DFT results

compound	symmetry	case	theory	density of states N(E) averaged over approximately EF ± 0.4 eV [states/eV per atom]
Ni2HfSi2	I4/mmm	substitutional K on the Hf site, 1 in 5	DFT-r2SCAN	0.560